First-principles data

With HSE06+D3(BJ), we obtain for ordered GaI0.5Br0.5 (space group C2/m, #12) a volume of 33.5 Å^3/atom.
With BEEF-vdW, we obtain for Sc3ZnIn3Si2 (space group P-62m) a volume of 20.1 Å^3/atom.